Computed values

a mean-field microkinetic model on r2SCAN+rVV10//rev-vdW-DF2 (worse than guessing on published processes) gives thermal ALD of ZrAl3 on Al-terminated D023-ZrAl3(110) from ZrCpCl3, then Al(C2H5)3 (doses: 10 Pa for 2 s then 100 Pa for 10 s, with 5 s purges) (remark: this model missed its lab check; the model has no sink for the precursor's carbon, so any that stays limits growth; the cycles deposit an excess of the co-reactant's metal, with solid C favoured; the co-reactant alone keeps depositing its own metal; not yet steady) a net Al growth per cycle (400 °C) of 3.1 atoms/nm² and a net Zr growth per cycle (400 °C) of 0.00 atoms/nm².
a mean-field microkinetic model on optB88-vdW//rev-vdW-DF2 (worse than guessing on published processes) gives thermal ALD of CuAl on Al/Cu-terminated η2-CuAl(001) (axes b < c < a) from [CuCl]3, then Al(CH3)2Cl, then H2 (doses: 10 Pa for 2 s then 100 Pa for 10 s then 100 Pa for 10 s, with 5 s purges) (remark: this model missed its lab check; growth may be false or begin too cold, as the functionals may put it too far downhill; growth from the precursor alone may be false; saturation is unsure, as dense layers rebuild the surface; self-limited growth, off the film's composition, with solid C favoured) a net Al growth per cycle (100 °C) of 0.00 atoms/nm², a net Cu growth per cycle (100 °C) of 5.4 atoms/nm², a net Al growth per cycle (300 °C) of 0.38 atoms/nm² and a net Cu growth per cycle (300 °C) of 4.3 atoms/nm².
a mean-field microkinetic model on optB88-vdW//rev-vdW-DF2 (worse than guessing on published processes) gives thermal ALD of NiAl on Al/Ni-terminated NiAl(110) from Ni(iPr-dad)2, then Al(C2H5)3 (doses: 10 Pa for 2 s then 100 Pa for 10 s, with 5 s purges, iPr-dad: 1,4-diisopropyl-1,4-diazabutadiene) (remark: this model missed its lab check; the model has no sink for the precursor's carbon, so any that stays limits growth; no growth of NiAl, with solid AlN favoured; that may be false, as this functional puts deposition too far uphill) a net Al growth per cycle (400 °C) of 0.10 atoms/nm² and a net Ni growth per cycle (400 °C) of 0.00 atoms/nm².